GGA-PBEsol run on Ni8CuRhAl10 (I4/mmm), +1.5% biaxial strain in the (001) plane finished: average volume per atom = 12.1 Å3/atom
LDA run on intermetallic Ta2Mo9 (C2/m) (remark: doubtful: it includes the strain energy of another functional's geometry) finished: ΔE_f = -0.08 eV/atom
SCAN+rVV10 run on In2Ga3Al2Sb7 (R3m) finished: calculated E_g = 0.00 eV
vdW-DF run on LaCN2Cl (P21/m), -3.6% biaxial strain in the (001) plane finished: effective mass of electrons = 1.61 m_0
MACE-MPA-0 (machine-learned potential) run on Sc2MgGeO6 (R3) finished: ΔE_f = -2.95 eV/atom
HSE06+D3 run on C7H6N2 (P21), at 0.5 GPa (remark: doubtful) finished: m_h* (harmonic average over directions) = 5.454 m_0
HSE run on hafnium niobium molybdenum nitride (Hf2Nb3MoN6) (Amm2), (001) in-plane biaxial strain of -1% finished: calculated E_g = 0.00 eV
PET-OMAD-S (machine-learned potential) run on PbTlSbBr6 (P312) finished: bulk elastic modulus = 14 GPa
evGW@r2SCAN run on PtRb2C6N6 (P-31m) finished: calculated E_g = 10.37 eV
BEEF-vdW run on intermetallic YNi2Ga (P6_3/mmc), (0001) in-plane biaxial strain of -3% finished: density of states within about 0.2 eV of the Fermi energy = 0.606 states/eV per atom, strain energy = 22.94 meV atom⁻¹, average in-plane normal stress (+ tensile, − compressive) = -7.216 GPa
GGA-PBEsol run on intermetallic NiRhPdGa (F-43m) finished: density of states within about 0.2 eV of the Fermi energy = 1.146 states/eV per atom, mean Fermi velocity ⟨v_F⟩ = 1.722 10⁵ m/s, spin polarisation near the Fermi level = -61.16 %, maximum atom-resolved spin moment = 0.541 Bohr magnetons, magnetocrystalline anisotropy per atom (positive favours an easy axis over an easy plane) = 0.000 meV atom⁻¹, K_MCA (> 0 for an easy axis) = 0.000 MJ/m³
GGA-PBEsol run on intermetallic ZrMnIr (Imma) finished: ΔE_f = -0.62 eV/atom
PET-MAD-S 1.6 (machine-learned potential) run on intermetallic Rh2Pd3 (R-3m), at 4 gigapascals finished: average volume per atom = 14.2 Å3/atom
r²SCAN run on Al4C2SSe (I-4) finished: average volume per atom = 15.8 Å3/atom
MACE-MPA-0+D3(BJ) (machine-learned potential) run on indium bismuth selenide (In4Bi2Se9) (P-1) finished: bulk elastic modulus = 34 GPa
LDA run on NbTaSrBaO6 (F-43m) finished: ΔE_f = -3.32 eV/atom